Calculated properties

According to transition-state theory on rev-vdW-DF2//r²SCAN+rVV10, the reaction Ru(EtCp)2 → Ru(EtCp)* + EtCp* (Ru(EtCp)2 = bis(ethylcyclopentadienyl)ruthenium) on (001)-oriented monoclinic HfO2 with an aminated surface of 3.8 NH2 bridges and 3.8 OH bridges per nm² (cell footprint 1.06 nm², gas pressure set to 10 Pa) (remark: this method missed its lab check on sticking probabilities; a lower path may exist; crowded by its periodic images; the product can fall back, so it assumes a further step that takes 1 s; the slab has a lower form; with estimated vibrations) has a log10 of the net turnover frequency in s⁻¹ at 150 °C, neglecting competing reactions of -39.4, a log10 of the net turnover frequency in s⁻¹ at 250 °C, neglecting competing reactions of -34.5, a log10 of the net turnover frequency in s⁻¹ at 350 °C, neglecting competing reactions of -31.2 and a log10 of the net turnover frequency in s⁻¹ at 450 °C, neglecting competing reactions of -28.8.

At the transition-state theory on rev-vdW-DF2//r²SCAN+rVV10 level, the reaction O-[C6H15Si]* + HfCl4 → O-HfCl3* + [C6H15Si]Cl at a full inhibitor layer of (tert-butyl)(dimethylamino)dimethylsilane (bound by SiMe2(tBu)(NMe2) + H* → SiC6H15* + C2H7N; 2.1 per nm²), less one molecule per cell, on a-SiO2 with an OH site density of 4.1 sites/nm² (cell footprint 1.45 nm², gas pressure set to 10 Pa) (remark: not checked against measurements; one patch of a glass that a learned potential made; the slab has a lower form; with estimated vibrations) shows a log10 of the net turnover frequency in s⁻¹ at 150 °C, neglecting competing reactions of -15.0, a log10 of the net turnover frequency in s⁻¹ at 250 °C, neglecting competing reactions of -12.4 and a log10 of the net turnover frequency in s⁻¹ at 350 °C, neglecting competing reactions of -10.5.

At the transition-state theory on r²SCAN+rVV10 level, the reaction Ru(EtCp)2 → C14H17Ru* + H* (by C-H scission; Ru(EtCp)2 = bis(ethylcyclopentadienyl)ruthenium) at a full inhibitor layer of 1,2-ethanedithiol (bound by ethanedithiol → C2H5S2* + ½ H2; 6.1 per nm²), less one molecule per cell, on bare copper(111) (cell footprint 1.48 nm², gas pressure set to 10 Pa) (remark: not checked against measurements; assumes that the H is carried off; the inhibitors move aside, over an unknown barrier; the reference layer relaxed to a lower form; with estimated vibrations) shows a log10 of the net turnover frequency in s⁻¹ at 150 °C, neglecting competing reactions of -10.3, a log10 of the net turnover frequency in s⁻¹ at 250 °C, neglecting competing reactions of -8.5 and a log10 of the net turnover frequency in s⁻¹ at 350 °C, neglecting competing reactions of -7.2.

At the transition-state theory on rev-vdW-DF2//r²SCAN+rVV10 level, the reaction Cu(hfac)2 → Cu(hfac)* + hfac* (Cu(hfac)2 = bis(hexafluoroacetylacetonato)copper) on bare ruthenium(0001) (cell footprint 1.57 nm², gas pressure set to 10 Pa) (remark: this method missed its lab check on sticking probabilities; a higher saddle may lie on the way; an unconfirmed saddle; crowded by its periodic images; the adsorbed molecule has a nearly broken bond; the product can fall back, so it assumes a further step that takes 1 s; with estimated vibrations) shows a log10 of the net turnover frequency in s⁻¹ at 150 °C, neglecting competing reactions of -6.5, a log10 of the net turnover frequency in s⁻¹ at 250 °C, neglecting competing reactions of -5.0, a log10 of the net turnover frequency in s⁻¹ at 350 °C, neglecting competing reactions of -3.9 and a log10 of the net turnover frequency in s⁻¹ at 450 °C, neglecting competing reactions of -3.2.

According to transition-state theory on rev-vdW-DF2//r²SCAN+rVV10, the reaction MoO2(acac)2 → C10H13MoO6* + H* (by C-H scission; MoO2(acac)2 = bis(acetylacetonato)dioxomolybdenum) at a full inhibitor layer of bis(dimethylamino)dimethylsilane (bound by SiMe2(NMe2)2 → SiC4H12N* + C2H6N*; 1.3 per nm²), less one molecule per cell, on bare tungsten(110) (cell footprint 1.48 nm², gas pressure set to 10 Pa) (remark: not checked against measurements; assumes that the H is carried off; with estimated vibrations) has a log10 of the net turnover frequency in s⁻¹ at 150 °C, neglecting competing reactions of 4.2, a log10 of the net turnover frequency in s⁻¹ at 250 °C, neglecting competing reactions of 4.1 and a log10 of the net turnover frequency in s⁻¹ at 350 °C, neglecting competing reactions of 4.1.

At the transition-state theory on r²SCAN+rVV10 level, the reaction GaMe3 → GaMe2* + Me* (GaMe3 = trimethylgallium) at a full inhibitor layer of aniline (bound by aniline → C6H6N* + ½ H2; 4.5 per nm²) on clean TiN (100) facet (cell footprint 1.78 nm², gas pressure set to 10 Pa) (remark: not checked against measurements; from a constrained structure, not a true saddle; the product can fall back, so it assumes a further step that takes 1 s; with estimated vibrations) shows a log10 of the net turnover frequency in s⁻¹ at 150 °C, neglecting competing reactions of -27.6, a log10 of the net turnover frequency in s⁻¹ at 250 °C, neglecting competing reactions of -25.2 and a log10 of the net turnover frequency in s⁻¹ at 350 °C, neglecting competing reactions of -23.6.

At the transition-state theory on HSE06-D3(BJ)//r²SCAN+rVV10 level, the reaction MoO2Br* + H2 → MoHO2* + HBr on amorphous Al2O3 with an OH density of 7.2 per nm², holding the product of O-H* + MoO2Br2 → O-MoO2Br* + HBr (cell footprint 1.11 nm², gas pressure set to 10 Pa) (remark: not checked against measurements; one patch of a glass that a learned potential made; the slab has a lower form) shows a log10 of the net turnover frequency in s⁻¹ at 150 °C, neglecting competing reactions of -15.7, a log10 of the net turnover frequency in s⁻¹ at 250 °C, neglecting competing reactions of -12.2, a log10 of the net turnover frequency in s⁻¹ at 350 °C, neglecting competing reactions of -9.8 and a log10 of the net turnover frequency in s⁻¹ at 450 °C, neglecting competing reactions of -8.1.

According to transition-state theory on rev-vdW-DF2//r²SCAN+rVV10, the reaction Si-H* + RuCp2 → Si-Ru(C5H5)* + CpH (RuCp2 = bis(cyclopentadienyl)ruthenium) on β-Si3N4(0001) with 6.0 Si-H and 6.0 NH per nm² (1.50 nm² cell, gas at 10 Pa) (remark: this method missed its lab check on sticking probabilities; a lower path may exist) has a log10 of the net turnover frequency in s⁻¹ at 150 °C, neglecting competing reactions of -23.6, a log10 of the net turnover frequency in s⁻¹ at 250 °C, neglecting competing reactions of -19.1, a log10 of the net turnover frequency in s⁻¹ at 350 °C, neglecting competing reactions of -16.0 and a log10 of the net turnover frequency in s⁻¹ at 450 °C, neglecting competing reactions of -13.8.